Computed values

* reaction Mo(cyclo[C(CHCH3)CHCHCHCHCH])(PhEt)* → Mo(PhEt)* + cyclo[C(CHCH3)CHCHCHCHCH]* on Mo(111), PhEt: ethylbenzene: rev-vdW-DF2 (remark: the barrier may be too low, as DFT didn't follow the whole path) Mo-C bond length in the transition state (breaking bond) 2.95 Å, imaginary frequency of the transition state (magnitude, rigid slab) 38 cm-1, transition-state net Bader charge of the adsorbate -1.84 e, zero-point energy contribution to the forward activation barrier -0.01 eV